Simulation summary

Compound	Space group	Method	Remark	net magnetization [Bohr magnetons per atom]
Fe5Ge	Cmmm, orthorhombic	DFT-PBEsol	doubtful: it relaxed to a cell whose proportions differ from the given one's by over 8%	1.5